SevenNet-0 (machine-learned potential) gives Hg2SSe [R-3m] an elastic constant C11 of 69.28 GPa, an elastic constant C12 of 49.31 GPa, an elastic constant C13 of 40.96 GPa, an elastic constant C33 of 79.13 GPa and an elastic constant C44 of 4.42 GPa.
r2SCAN predicts that t-zirconium dioxide (at 6 GPa) has a frequency of the lowest Γ-point optical mode (negative values denote imaginary frequencies) of 138.2 cm^-1, a direction-averaged optical dielectric constant of 5.106, a mean long-wavelength refractive index of 2.260 and a linear birefringence (e-ray index minus o-ray index) of -0.108. In experiments on ZrO2 (baddeleyite, P21/c) at ambient pressure, the size of the birefringence is 0.07 (single crystal, at 589 nm). In experiments on ZrO2 (tetragonal, P42/nmc), the refractive index is 2.05 (film, visible region, approximate). In experiments on ZrO2 (tetragonal, P42/nmc) at ambient pressure, the electronic permittivity is 4.9 (average over directions).
PBE predicts that SnNbMoSe6 [P3m1] (at 4 GPa) has a mean density of states in a window of roughly ±0.2 eV centred on E_F of 0.385 states/eV per atom.
rSCAN predicts that Ti2MoWCN [Imm2] (+1.5% biaxial strain in the (001) plane) has a V/N of 13 Å³/atom.